Relaxed structures from a DFT study of an adlayer of iPr-amd on Al/Cu-terminated θ-CuAl2(101)

They can include metastable forms and reference structures, such as a clean host or a free molecule. Learned potentials proposed many of the starting structures, and made any amorphous part.

A slab (Al64C8Cu32H17N2), relaxed in rev-vdW-DF2 with the first 40 atoms held:
123
Lattice="14.366 0 0 -5.9777 13.0633 0 0 0 27.5" pbc="T T F"
Al 4.841 0.175 6
Al 9.481 1.808 6
Al -0.245 3.441 6
Al 4.395 5.074 6
Al 9.035 6.707 6
Al -0.691 8.339 6
Al 3.949 9.972 6
Al 8.589 11.605 6
Cu 0.677 1.055 6.348
Cu 5.317 2.688 6.348
Cu 9.958 4.321 6.348
Cu 0.232 5.954 6.348
Cu 4.872 7.587 6.348
Cu 9.512 9.22 6.348
Cu -0.214 10.852 6.348
Cu 4.426 12.485 6.348
Al 12.49 0.901 6.696
Al 2.764 2.534 6.696
Al 7.404 4.167 6.696
Al -2.322 5.8 6.696
Al 2.318 7.433 6.696
Al 6.958 9.066 6.696
Al -2.768 10.699 6.696
Al 1.872 12.332 6.696
Al 7.045 1.556 7.896
Al 11.685 3.189 7.896
Al 1.959 4.822 7.896
Al 6.599 6.455 7.896
Al -3.127 8.088 7.896
Al 1.513 9.721 7.896
Al 6.153 11.353 7.896
Al -3.573 12.986 7.896
Cu 4.492 1.402 8.244
Cu 9.132 3.035 8.244
Cu -0.594 4.668 8.244
Cu 4.046 6.301 8.244
Cu 8.686 7.934 8.244
Cu -1.04 9.567 8.244
Cu 3.6 11.2 8.244
Cu 8.24 12.833 8.244
Al 10.035 0.64 8.593
Al 0.305 2.275 8.581
Al 4.961 3.915 8.591
Al 9.548 5.557 8.607
Al -0.122 7.172 8.575
Al 4.526 8.801 8.613
Al 9.135 10.44 8.582
Al -0.573 12.08 8.583
Al -2.349 5.747 9.738
Al -2.797 10.669 9.723
Al 12.474 0.85 9.767
Al 2.739 2.476 9.753
Al 7.385 4.127 9.813
Al 2.303 7.378 9.761
Al 6.958 9.018 9.791
Al 1.861 12.277 9.765
Cu 3.642 0.092 10.144
Cu 8.279 1.724 10.148
Cu -1.458 3.36 10.146
Cu 3.182 4.993 10.146
Cu -1.887 8.254 10.115
Cu 2.755 9.888 10.145
Cu 7.388 11.532 10.139
Cu 7.818 6.665 10.268
Al 5.749 1.473 10.491
Al 10.358 3.143 10.52
Al 0.622 4.783 10.492
Al 5.294 6.424 10.505
Al 9.925 8.082 10.519
Al 0.209 9.686 10.497
Al 4.849 11.321 10.497
Al -4.894 12.97 10.505
Al 4.894 3.793 11.539
Al 9.549 5.479 11.621
Al -0.21 7.122 11.638
Al 4.504 8.748 11.618
Al 9.1 10.406 11.628
Al 9.967 0.57 11.657
Al 0.236 2.212 11.654
Al -0.652 11.99 11.66
Cu 7.441 0.308 12.042
Cu 12.076 1.976 12.038
Cu 2.347 3.603 12.021
Cu -2.712 6.887 12.001
Cu 1.927 8.502 12.027
Cu 6.561 10.16 12.03
Cu -3.183 11.794 12.029
Cu 6.985 5.194 12.128
Al 12.06 4.491 12.334
Al 2.212 6.091 12.326
Al -2.564 9.451 12.254
Al 1.907 10.996 12.349
Al 2.772 1.222 12.354
Al 7.404 2.787 12.354
Al 6.529 12.649 12.359
Al 7.247 7.871 12.56
H 4.537 6.197 13.44
N 6.506 6.497 13.872
H 10.049 8.766 13.942
N 8.354 7.677 14.184
C 5.136 6.218 14.372
H 5.536 4.075 14.566
C 7.514 6.831 14.746
H 4.694 8.33 14.689
H 10.717 6.487 14.822
C 9.522 8.31 14.802
H 3.87 4.563 14.947
C 4.927 4.855 15.046
C 4.587 7.369 15.217
H 8.431 10.157 15.165
H 3.515 7.211 15.412
C 10.529 7.364 15.459
H -2.879 7.894 15.576
C 9.098 9.47 15.708
H -4.381 10.033 16.033
H 5.162 4.865 16.12
H 8.264 5.348 16.067
C 7.649 6.262 16.125
H 5.098 7.452 16.189
H 6.682 5.981 16.544
H 10.217 7.022 16.454
H 8.569 9.116 16.607
H 8.143 6.964 16.803

A slab (Al64C8Cu32H17N2), relaxed in rev-vdW-DF2 with the first 40 atoms held:
123
Lattice="14.366 0 0 -5.9777 13.0633 0 0 0 27.5" pbc="T T F"
Al 4.841 0.175 6
Al 9.481 1.808 6
Al -0.245 3.441 6
Al 4.395 5.074 6
Al 9.035 6.707 6
Al -0.691 8.339 6
Al 3.949 9.972 6
Al 8.589 11.605 6
Cu 0.677 1.055 6.348
Cu 5.317 2.688 6.348
Cu 9.958 4.321 6.348
Cu 0.232 5.954 6.348
Cu 4.872 7.587 6.348
Cu 9.512 9.22 6.348
Cu -0.214 10.852 6.348
Cu 4.426 12.485 6.348
Al 12.49 0.901 6.696
Al 2.764 2.534 6.696
Al 7.404 4.167 6.696
Al -2.322 5.8 6.696
Al 2.318 7.433 6.696
Al 6.958 9.066 6.696
Al -2.768 10.699 6.696
Al 1.872 12.332 6.696
Al 7.045 1.556 7.896
Al 11.685 3.189 7.896
Al 1.959 4.822 7.896
Al 6.599 6.455 7.896
Al -3.127 8.088 7.896
Al 1.513 9.721 7.896
Al 6.153 11.353 7.896
Al -3.573 12.986 7.896
Cu 4.492 1.402 8.244
Cu 9.132 3.035 8.244
Cu -0.594 4.668 8.244
Cu 4.046 6.301 8.244
Cu 8.686 7.934 8.244
Cu -1.04 9.567 8.244
Cu 3.6 11.2 8.244
Cu 8.24 12.833 8.244
Al 10.031 0.642 8.581
Al 0.321 2.282 8.591
Al 4.908 3.924 8.607
Al 9.604 5.539 8.575
Al -0.114 7.168 8.613
Al 4.495 8.807 8.582
Al 9.153 10.447 8.583
Al -0.582 12.07 8.593
Al 7.377 4.114 9.737
Al 6.929 9.036 9.723
Al 12.465 0.843 9.753
Al 2.745 2.494 9.814
Al -2.337 5.745 9.761
Al 2.318 7.385 9.79
Al -2.779 10.643 9.765
Al 1.856 12.28 9.767
Cu 3.639 0.09 10.148
Cu 8.268 1.727 10.146
Cu -1.457 3.361 10.146
Cu 7.84 6.621 10.115
Cu -1.884 8.255 10.145
Cu 2.748 9.899 10.139
Cu 7.39 11.522 10.144
Cu 3.179 5.032 10.267
Al 5.718 1.51 10.52
Al 10.349 3.15 10.492
Al 0.654 4.791 10.506
Al 5.286 6.45 10.518
Al 9.936 8.053 10.497
Al 0.209 9.688 10.497
Al 4.832 11.338 10.505
Al -4.869 12.904 10.491
Al 0.254 2.16 11.54
Al 4.91 3.847 11.62
Al 9.517 5.49 11.638
Al -0.135 7.114 11.619
Al 4.46 8.773 11.628
Al 9.962 0.579 11.654
Al 9.074 10.357 11.661
Al -0.65 12 11.657
Cu 7.436 0.343 12.038
Cu 12.073 1.97 12.021
Cu 7.016 5.254 12
Cu -2.712 6.869 12.028
Cu 1.922 8.527 12.03
Cu 6.543 10.161 12.029
Cu -3.177 11.738 12.042
Cu 2.347 3.56 12.127
Al 7.42 2.858 12.333
Al 11.941 4.458 12.326
Al 7.167 7.819 12.253
Al -2.731 9.363 12.349
Al 2.764 1.153 12.354
Al 1.89 11.016 12.359
Al 6.52 12.652 12.354
Al 2.61 6.239 12.558
H -0.099 4.57 13.446
N 1.874 4.861 13.87
H 5.412 7.139 13.935
N 3.721 6.045 14.18
C 0.505 4.586 14.376
H 0.898 2.442 14.566
C 2.885 5.194 14.742
H 0.075 6.7 14.699
H 6.087 4.862 14.821
C 4.887 6.682 14.796
H -0.766 2.934 14.948
C 0.292 3.224 15.047
C -0.035 5.739 15.225
H 3.789 8.525 15.156
H -1.106 5.586 15.426
C 5.897 5.742 15.455
H 6.854 6.275 15.569
C 4.458 7.841 15.7
H 5.343 8.408 16.025
H 0.527 3.231 16.121
H 3.658 3.715 16.053
C 3.029 4.619 16.117
H 0.482 5.816 16.195
H 2.066 4.32 16.535
H 5.588 5.402 16.452
H 3.93 7.488 16.6
H 3.513 5.324 16.799

A slab (Al64C8Cu32H17N2), relaxed in rev-vdW-DF2 with the first 40 atoms held:
123
Lattice="14.366 0 0 -5.9777 13.0633 0 0 0 27.5" pbc="T T F"
Al 4.841 0.175 6
Al 9.481 1.808 6
Al -0.245 3.441 6
Al 4.395 5.074 6
Al 9.035 6.707 6
Al -0.691 8.339 6
Al 3.949 9.972 6
Al 8.589 11.605 6
Cu 0.677 1.055 6.348
Cu 5.317 2.688 6.348
Cu 9.958 4.321 6.348
Cu 0.232 5.954 6.348
Cu 4.872 7.587 6.348
Cu 9.512 9.22 6.348
Cu -0.214 10.852 6.348
Cu 4.426 12.485 6.348
Al 12.49 0.901 6.696
Al 2.764 2.534 6.696
Al 7.404 4.167 6.696
Al -2.322 5.8 6.696
Al 2.318 7.433 6.696
Al 6.958 9.066 6.696
Al -2.768 10.699 6.696
Al 1.872 12.332 6.696
Al 7.045 1.556 7.896
Al 11.685 3.189 7.896
Al 1.959 4.822 7.896
Al 6.599 6.455 7.896
Al -3.127 8.088 7.896
Al 1.513 9.721 7.896
Al 6.153 11.353 7.896
Al -3.573 12.986 7.896
Cu 4.492 1.402 8.244
Cu 9.132 3.035 8.244
Cu -0.594 4.668 8.244
Cu 4.046 6.301 8.244
Cu 8.686 7.934 8.244
Cu -1.04 9.567 8.244
Cu 3.6 11.2 8.244
Cu 8.24 12.833 8.244
Al 10.031 0.642 8.581
Al 0.321 2.282 8.591
Al 4.907 3.924 8.607
Al 9.604 5.54 8.575
Al -0.115 7.169 8.611
Al 4.495 8.807 8.582
Al 9.153 10.447 8.583
Al -0.583 12.071 8.593
Al 7.377 4.114 9.736
Al 6.929 9.036 9.723
Al 12.465 0.843 9.753
Al 2.745 2.495 9.814
Al -2.336 5.746 9.761
Al 2.317 7.385 9.789
Al -2.78 10.645 9.765
Al 1.857 12.279 9.767
Cu 3.638 0.092 10.149
Cu 8.268 1.726 10.146
Cu -1.458 3.361 10.146
Cu 7.84 6.622 10.114
Cu -1.885 8.256 10.144
Cu 2.749 9.898 10.139
Cu 7.39 11.523 10.144
Cu 3.179 5.032 10.268
Al 5.718 1.509 10.52
Al 10.348 3.149 10.491
Al 0.654 4.792 10.505
Al 5.286 6.45 10.517
Al 9.935 8.054 10.497
Al 0.21 9.688 10.498
Al 4.832 11.336 10.505
Al -4.87 12.906 10.492
Al 0.253 2.162 11.542
Al 4.909 3.846 11.621
Al 9.517 5.49 11.636
Al -0.134 7.115 11.613
Al 4.46 8.772 11.633
Al 9.962 0.579 11.654
Al 9.075 10.358 11.661
Al -0.65 12 11.657
Cu 7.436 0.342 12.038
Cu 12.072 1.97 12.021
Cu 7.016 5.253 11.997
Cu -2.712 6.87 12.026
Cu 1.924 8.525 12.03
Cu 6.543 10.161 12.03
Cu -3.177 11.74 12.043
Cu 2.343 3.565 12.129
Al 7.421 2.857 12.332
Al 11.937 4.458 12.325
Al 7.167 7.819 12.253
Al -2.731 9.364 12.348
Al 2.762 1.157 12.356
Al 1.891 11.015 12.359
Al 6.52 12.652 12.354
Al 2.63 6.242 12.562
H -0.102 4.591 13.432
N 1.867 4.883 13.874
H 5.456 7.074 13.941
N 3.735 6.03 14.187
C 0.492 4.618 14.367
H 0.86 2.471 14.563
H 0.066 6.737 14.661
H 6.057 4.771 14.815
C 2.875 5.203 14.75
C 4.92 6.631 14.802
H -0.79 2.988 14.972
C 0.273 3.264 15.051
C -0.057 5.782 15.196
H 3.885 8.507 15.176
H -1.133 5.636 15.378
C 5.905 5.656 15.451
H 6.881 6.154 15.555
C 4.532 7.799 15.714
H 5.437 8.335 16.038
H 0.529 3.273 16.12
H 3.514 3.675 16.08
C 2.989 4.643 16.135
H 0.441 5.87 16.174
H 5.595 5.325 16.451
H 2.008 4.459 16.577
H 3.997 7.458 16.614
H 3.556 5.307 16.792

A slab (Al64C8Cu32H17N2), relaxed in rev-vdW-DF2 with the first 40 atoms held:
123
Lattice="14.366 0 0 -5.9777 13.0633 0 0 0 27.5" pbc="T T F"
Al 4.841 0.175 6
Al 9.481 1.808 6
Al -0.245 3.441 6
Al 4.395 5.074 6
Al 9.035 6.707 6
Al -0.691 8.339 6
Al 3.949 9.972 6
Al 8.589 11.605 6
Cu 0.677 1.055 6.348
Cu 5.317 2.688 6.348
Cu 9.958 4.321 6.348
Cu 0.232 5.954 6.348
Cu 4.872 7.587 6.348
Cu 9.512 9.22 6.348
Cu -0.214 10.852 6.348
Cu 4.426 12.485 6.348
Al 12.49 0.901 6.696
Al 2.764 2.534 6.696
Al 7.404 4.167 6.696
Al -2.322 5.8 6.696
Al 2.318 7.433 6.696
Al 6.958 9.066 6.696
Al -2.768 10.699 6.696
Al 1.872 12.332 6.696
Al 7.045 1.556 7.896
Al 11.685 3.189 7.896
Al 1.959 4.822 7.896
Al 6.599 6.455 7.896
Al -3.127 8.088 7.896
Al 1.513 9.721 7.896
Al 6.153 11.353 7.896
Al -3.573 12.986 7.896
Cu 4.492 1.402 8.244
Cu 9.132 3.035 8.244
Cu -0.594 4.668 8.244
Cu 4.046 6.301 8.244
Cu 8.686 7.934 8.244
Cu -1.04 9.567 8.244
Cu 3.6 11.2 8.244
Cu 8.24 12.833 8.244
Al 10.023 0.649 8.585
Al 0.309 2.291 8.587
Al 4.953 3.914 8.585
Al 9.569 5.526 8.61
Al -0.134 7.188 8.575
Al 4.506 8.808 8.586
Al 9.144 10.44 8.592
Al -0.576 12.081 8.581
Al 12.471 0.846 9.719
Al -2.357 5.793 9.699
Al 2.293 7.386 9.739
Al -2.773 10.664 9.747
Al 2.746 2.499 9.751
Al 7.376 4.114 9.767
Al 6.937 9.01 9.764
Al 1.847 12.273 9.768
Cu 3.639 0.104 10.147
Cu 8.272 1.729 10.145
Cu 3.177 4.994 10.13
Cu 2.74 9.886 10.149
Cu 7.375 11.522 10.145
Cu -1.437 3.41 10.189
Cu 7.823 6.621 10.152
Cu -1.863 8.257 10.168
Al 5.721 1.533 10.515
Al 10.372 3.193 10.539
Al 5.278 6.415 10.504
Al 9.88 8.098 10.475
Al 4.819 11.319 10.517
Al -4.888 12.937 10.506
Al 0.594 4.974 10.591
Al 0.184 9.615 10.57
Al 0.308 2.232 11.535
Al 9.965 0.591 11.641
Al -0.645 11.999 11.632
Al 4.883 3.856 11.665
Al 9.55 5.47 11.684
Al 4.432 8.733 11.655
Al 9.054 10.405 11.681
Cu 12.101 1.952 11.941
Cu -2.84 6.924 11.94
Cu 7.435 0.347 12.035
Cu 2.357 3.645 12.032
Cu 6.994 5.245 12.045
Cu 1.905 8.494 12.026
Cu 6.531 10.131 12.037
Cu -3.183 11.799 12.033
Al -0.252 7.099 12.225
Al 2.793 1.249 12.338
Al 7.444 2.861 12.347
Al -1.84 4.715 12.314
Al 2.542 6.162 12.32
Al 6.984 7.748 12.349
Al -2.789 9.413 12.283
Al 1.884 11.013 12.346
Al 6.5 12.632 12.338
H 12.755 2.647 13.866
H -0.151 8.86 14.028
N -1.206 4.633 14.13
N -0.483 6.846 14.172
C -1.449 3.307 14.758
C -0.768 5.708 14.816
H 0.679 2.884 14.93
H 10.77 3.615 14.912
C -0.262 8.147 14.873
H 1.892 7.869 15.038
H -2.405 8.462 15.112
H -0.392 1.574 15.473
C -0.255 2.667 15.47
C 11.594 3.218 15.524
C 1.058 8.255 15.643
H 11.373 2.162 15.743
C -1.474 8.654 15.665
H -1.381 9.742 15.805
H 1.263 9.317 15.851
C -0.537 5.599 16.303
H -0.144 2.987 16.514
H 11.602 3.764 16.478
H 0.505 5.286 16.478
H 1.045 7.722 16.603
H -1.57 8.206 16.664
H -1.195 4.863 16.767
H -0.682 6.554 16.806

A slab (Al64C8Cu32H17N2), relaxed in rev-vdW-DF2 with the first 40 atoms held:
123
Lattice="14.366 0 0 -5.9777 13.0633 0 0 0 27.5" pbc="T T F"
Al 4.841 0.175 6
Al 9.481 1.808 6
Al -0.245 3.441 6
Al 4.395 5.074 6
Al 9.035 6.707 6
Al -0.691 8.339 6
Al 3.949 9.972 6
Al 8.589 11.605 6
Cu 0.677 1.055 6.348
Cu 5.317 2.688 6.348
Cu 9.958 4.321 6.348
Cu 0.232 5.954 6.348
Cu 4.872 7.587 6.348
Cu 9.512 9.22 6.348
Cu -0.214 10.852 6.348
Cu 4.426 12.485 6.348
Al 12.49 0.901 6.696
Al 2.764 2.534 6.696
Al 7.404 4.167 6.696
Al -2.322 5.8 6.696
Al 2.318 7.433 6.696
Al 6.958 9.066 6.696
Al -2.768 10.699 6.696
Al 1.872 12.332 6.696
Al 7.045 1.556 7.896
Al 11.685 3.189 7.896
Al 1.959 4.822 7.896
Al 6.599 6.455 7.896
Al -3.127 8.088 7.896
Al 1.513 9.721 7.896
Al 6.153 11.353 7.896
Al -3.573 12.986 7.896
Cu 4.492 1.402 8.244
Cu 9.132 3.035 8.244
Cu -0.594 4.668 8.244
Cu 4.046 6.301 8.244
Cu 8.686 7.934 8.244
Cu -1.04 9.567 8.244
Cu 3.6 11.2 8.244
Cu 8.24 12.833 8.244
Al 10.036 0.643 8.592
Al 0.316 2.283 8.58
Al 4.939 3.916 8.585
Al 9.59 5.557 8.588
Al -0.13 7.18 8.585
Al 4.483 8.792 8.608
Al 9.146 10.453 8.576
Al -0.579 12.074 8.586
Al 12.485 0.864 9.748
Al 7.386 4.114 9.723
Al -2.338 5.764 9.749
Al 6.92 9.056 9.7
Al -2.792 10.651 9.738
Al 2.739 2.475 9.768
Al 2.292 7.38 9.768
Al 1.851 12.275 9.764
Cu 3.632 0.088 10.149
Cu 8.268 1.725 10.145
Cu -1.445 3.369 10.146
Cu 3.187 4.994 10.144
Cu -1.907 8.259 10.129
Cu 7.845 6.676 10.189
Cu 2.739 9.886 10.153
Cu 7.418 11.522 10.168
Al 5.712 1.523 10.518
Al 10.371 3.137 10.507
Al 0.637 4.799 10.516
Al 5.287 6.459 10.538
Al 0.195 9.68 10.504
Al 4.798 11.359 10.476
Al 9.879 8.241 10.589
Al -4.901 12.877 10.573
Al 9.589 5.496 11.537
Al 0.249 2.2 11.631
Al 4.881 3.86 11.642
Al 9.946 0.604 11.68
Al -0.199 7.122 11.665
Al 4.469 8.735 11.685
Al -0.651 11.999 11.654
Cu 7.016 5.223 11.947
Cu 6.451 10.184 11.94
Cu 7.424 0.335 12.037
Cu 12.076 1.999 12.033
Cu 2.35 3.613 12.035
Cu -2.726 6.909 12.028
Cu 1.912 8.511 12.046
Cu -3.177 11.758 12.027
Al 9.041 10.363 12.239
Al 2.777 1.216 12.344
Al 7.395 2.838 12.339
Al 12.078 4.513 12.335
Al 2.364 6.127 12.347
Al 7.468 7.978 12.32
Al -2.536 9.426 12.318
Al 1.903 11.015 12.349
Al 6.488 12.674 12.286
H 7.58 5.953 13.905
H -5.379 12.17 14.008
N 8.061 7.924 14.148
N 8.764 10.144 14.189
H 9.943 6.107 14.726
C 7.826 6.601 14.786
C 8.411 9.031 14.84
H -3.253 11.304 14.911
C 8.942 11.464 14.865
H 5.727 7.011 15.188
H 6.802 11.67 15.238
C 9.075 5.947 15.383
H 8.906 4.862 15.463
C -4.072 11.626 15.57
C 6.579 6.507 15.669
C 7.757 11.94 15.714
H 6.314 5.446 15.798
H -3.915 12.69 15.805
H 7.794 13.037 15.789
C 8.344 9.014 16.346
H 9.33 6.311 16.388
H -4.002 11.062 16.511
H 6.72 6.938 16.669
H 8.617 8.035 16.743
H 7.315 9.231 16.67
H 7.766 11.54 16.735
H 9.008 9.756 16.789

A slab (Al64C16Cu32H34N4), relaxed in rev-vdW-DF2 with the first 40 atoms held:
150
Lattice="14.366 0 0 -5.9777 13.0633 0 0 0 27.5" pbc="T T F"
Al 4.841 0.175 6
Al 9.481 1.808 6
Al -0.245 3.441 6
Al 4.395 5.074 6
Al 9.035 6.707 6
Al -0.691 8.339 6
Al 3.949 9.972 6
Al 8.589 11.605 6
Cu 0.677 1.055 6.348
Cu 5.317 2.688 6.348
Cu 9.958 4.321 6.348
Cu 0.232 5.954 6.348
Cu 4.872 7.587 6.348
Cu 9.512 9.22 6.348
Cu -0.214 10.852 6.348
Cu 4.426 12.485 6.348
Al 12.49 0.901 6.696
Al 2.764 2.534 6.696
Al 7.404 4.167 6.696
Al -2.322 5.8 6.696
Al 2.318 7.433 6.696
Al 6.958 9.066 6.696
Al -2.768 10.699 6.696
Al 1.872 12.332 6.696
Al 7.045 1.556 7.896
Al 11.685 3.189 7.896
Al 1.959 4.822 7.896
Al 6.599 6.455 7.896
Al -3.127 8.088 7.896
Al 1.513 9.721 7.896
Al 6.153 11.353 7.896
Al -3.573 12.986 7.896
Cu 4.492 1.402 8.244
Cu 9.132 3.035 8.244
Cu -0.594 4.668 8.244
Cu 4.046 6.301 8.244
Cu 8.686 7.934 8.244
Cu -1.04 9.567 8.244
Cu 3.6 11.2 8.244
Cu 8.24 12.833 8.244
Al 10.04 0.647 8.59
Al 0.26 2.29 8.605
Al 4.957 3.912 8.575
Al 9.574 5.552 8.636
Al -0.132 7.173 8.565
Al 4.53 8.805 8.609
Al 9.134 10.443 8.582
Al -0.583 12.077 8.575
Al 2.728 2.473 9.736
Al 2.292 7.402 9.717
Al -2.795 10.667 9.728
Al 12.471 0.858 9.806
Al 7.389 4.109 9.76
Al -2.322 5.755 9.768
Al 6.966 9.017 9.789
Al 1.85 12.267 9.755
Cu 3.629 0.092 10.144
Cu 8.266 1.72 10.149
Cu 3.186 4.987 10.113
Cu -1.879 8.258 10.109
Cu 2.759 9.887 10.141
Cu 7.389 11.533 10.14
Cu -1.479 3.403 10.275
Cu 7.835 6.671 10.271
Al 5.723 1.471 10.473
Al 10.361 3.158 10.517
Al 0.623 4.803 10.507
Al 5.3 6.426 10.514
Al 9.955 8.082 10.506
Al 0.209 9.702 10.492
Al 4.875 11.265 10.477
Al -4.903 12.966 10.517
Al 9.976 0.51 11.538
Al 0.252 2.213 11.642
Al 4.872 3.809 11.551
Al 9.611 5.499 11.627
Al -0.182 7.148 11.631
Al 4.495 8.73 11.642
Al 9.109 10.399 11.613
Al -0.66 11.991 11.667
Cu 7.432 0.303 12.028
Cu 2.362 3.615 11.999
Cu 7.02 5.17 12.026
Cu -2.689 6.908 12.012
Cu 1.925 8.526 12.023
Cu 6.574 10.11 12.024
Cu -3.183 11.793 12.035
Cu 12.062 1.919 12.112
Al 2.375 6.152 12.224
Al 2.778 1.229 12.347
Al 7.262 2.763 12.323
Al -2.51 9.46 12.263
Al 1.912 11.003 12.356
Al 6.519 12.578 12.367
Al -2.091 4.591 12.569
Al 7.254 7.821 12.616
H 9.587 2.77 13.418
H 4.626 5.988 13.585
N 11.505 3.251 13.911
H 10.019 8.926 13.915
H 0.717 5.458 13.982
N 6.455 6.72 14.093
N -1.015 4.426 14.221
N 8.359 7.815 14.25
C 10.152 2.869 14.367
C 5.157 6.198 14.535
H 10.721 0.773 14.627
H 9.444 4.918 14.568
H 4.268 8.182 14.702
C 12.484 3.61 14.794
H 5.943 4.183 14.79
C 0.164 5.032 14.841
C 9.495 8.542 14.812
H 1.337 3.197 14.855
H 10.849 6.846 14.889
C 7.438 7.13 14.925
H 9.01 1.13 14.952
H 8.354 10.38 15.016
C 10.037 1.511 15.072
C 9.463 3.986 15.154
H -0.826 6.939 15.159
H 4.243 4.372 15.258
C 5.229 4.861 15.282
C 4.311 7.242 15.274
H 8.42 3.697 15.363
H 3.278 6.875 15.384
C 1.131 4.056 15.512
C 10.523 7.674 15.539
C 9.071 9.786 15.603
H 2.086 4.573 15.688
C -0.219 6.22 15.729
H -2.955 8.285 15.767
H -4.413 10.414 15.804
H 9.961 4.19 16.116
H 0.689 6.736 16.077
H 10.242 1.568 16.151
H 13.076 2.129 16.206
C 12.566 3.107 16.204
H 5.52 4.975 16.336
H 4.694 7.467 16.28
C 7.49 6.84 16.398
H 0.779 3.685 16.484
H 10.151 7.257 16.486
H 11.573 2.958 16.636
H 7.931 5.844 16.557
H -0.796 5.908 16.615
H 8.604 9.539 16.568
H -1.238 3.793 16.843
H 6.49 6.835 16.842
H 8.104 7.574 16.925

A slab (Al64C16Cu32H34N4), relaxed in rev-vdW-DF2 with the first 40 atoms held:
150
Lattice="14.366 0 0 -5.9777 13.0633 0 0 0 27.5" pbc="T T F"
Al 4.841 0.175 6
Al 9.481 1.808 6
Al -0.245 3.441 6
Al 4.395 5.074 6
Al 9.035 6.707 6
Al -0.691 8.339 6
Al 3.949 9.972 6
Al 8.589 11.605 6
Cu 0.677 1.055 6.348
Cu 5.317 2.688 6.348
Cu 9.958 4.321 6.348
Cu 0.232 5.954 6.348
Cu 4.872 7.587 6.348
Cu 9.512 9.22 6.348
Cu -0.214 10.852 6.348
Cu 4.426 12.485 6.348
Al 12.49 0.901 6.696
Al 2.764 2.534 6.696
Al 7.404 4.167 6.696
Al -2.322 5.8 6.696
Al 2.318 7.433 6.696
Al 6.958 9.066 6.696
Al -2.768 10.699 6.696
Al 1.872 12.332 6.696
Al 7.045 1.556 7.896
Al 11.685 3.189 7.896
Al 1.959 4.822 7.896
Al 6.599 6.455 7.896
Al -3.127 8.088 7.896
Al 1.513 9.721 7.896
Al 6.153 11.353 7.896
Al -3.573 12.986 7.896
Cu 4.492 1.402 8.244
Cu 9.132 3.035 8.244
Cu -0.594 4.668 8.244
Cu 4.046 6.301 8.244
Cu 8.686 7.934 8.244
Cu -1.04 9.567 8.244
Cu 3.6 11.2 8.244
Cu 8.24 12.833 8.244
Al 9.987 0.656 8.604
Al 0.323 2.279 8.576
Al 4.932 3.918 8.634
Al 9.593 5.54 8.565
Al -0.111 7.172 8.607
Al 4.495 8.808 8.583
Al 9.143 10.444 8.575
Al -0.578 12.077 8.59
Al 12.455 0.839 9.735
Al -2.347 5.768 9.716
Al 6.932 9.032 9.731
Al 2.75 2.481 9.778
Al 7.402 4.12 9.766
Al 2.325 7.382 9.786
Al -2.79 10.634 9.755
Al 1.854 12.284 9.804
Cu -1.453 3.353 10.112
Cu 7.845 6.624 10.111
Cu -1.882 8.253 10.14
Cu 2.751 9.895 10.14
Cu 7.378 11.521 10.144
Cu 3.626 0.089 10.15
Cu 8.248 1.767 10.273
Cu 3.194 5.033 10.272
Al 5.724 1.519 10.515
Al 10.349 3.167 10.504
Al 0.664 4.789 10.508
Al 5.312 6.446 10.507
Al 9.933 8.068 10.493
Al 0.238 9.627 10.477
Al 4.824 11.328 10.517
Al -4.891 12.898 10.472
Al 0.235 2.171 11.542
Al -0.639 11.935 11.533
Al 9.981 0.578 11.639
Al 4.972 3.858 11.623
Al 9.541 5.513 11.629
Al -0.144 7.092 11.634
Al 4.466 8.763 11.623
Al 9.066 10.358 11.667
Cu 12.09 1.98 11.998
Cu 7.036 5.267 12.011
Cu -2.716 6.891 12.021
Cu 1.933 8.475 12.029
Cu 6.543 10.158 12.036
Cu -3.183 11.732 12.029
Cu 7.428 0.28 12.109
Cu 2.378 3.547 12.06
Al 12.087 4.515 12.221
Al 2.622 1.128 12.325
Al 7.191 7.818 12.265
Al 6.527 12.657 12.347
Al -2.732 9.367 12.356
Al 1.884 10.941 12.365
Al 7.635 2.949 12.567
Al 2.629 6.194 12.601
H 4.958 1.099 13.413
H -0.019 4.341 13.524
N 6.87 1.6 13.908
H 10.447 3.808 13.98
N 1.839 5.004 14.029
H 5.353 7.303 13.963
N 8.709 2.785 14.22
N 3.721 6.133 14.244
C 5.521 1.2 14.362
C 0.518 4.534 14.475
H 4.793 3.24 14.573
H -0.285 6.557 14.641
H 0.145 12.176 14.626
C 7.845 1.964 14.792
H 1.258 2.507 14.782
C 9.887 3.392 14.841
H 6.243 5.186 14.795
C 4.849 6.85 14.839
H 11.058 1.556 14.876
C 2.813 5.407 14.884
H -1.575 12.503 14.929
H 8.909 5.308 15.137
C -0.556 12.902 15.063
C 4.819 2.304 15.154
H -0.459 2.728 15.162
C 0.532 3.201 15.233
C -0.29 5.613 15.206
H 3.671 8.645 15.163
H -1.34 5.291 15.299
H 3.779 2.001 15.355
C 10.848 2.419 15.525
C 5.906 5.963 15.5
H 11.802 2.938 15.704
C 9.505 4.588 15.717
C 4.399 8.028 15.711
H 6.782 6.58 15.755
H 5.268 8.659 15.956
H 5.309 2.509 16.119
H 10.413 5.101 16.069
H -0.366 12.96 16.145
H 8.472 0.504 16.211
C 7.928 1.464 16.203
H 0.085 5.815 16.22
H 0.771 3.321 16.299
C 2.845 5.066 16.347
H 5.558 5.476 16.422
H 10.489 2.056 16.497
H 3.09 4.001 16.468
H 6.937 1.282 16.625
H 8.918 4.287 16.599
H 3.937 7.706 16.656
H 8.462 2.169 16.847
H 1.869 5.233 16.814
H 3.592 5.657 16.881
